DFT results

MgZn6S6Se (space group R3m, No. 160), biaxially strained by +2% in the (0001) plane, cell otherwise fixed / DFT-HSE06 / theoretical minimum direct band gap 2.691 eV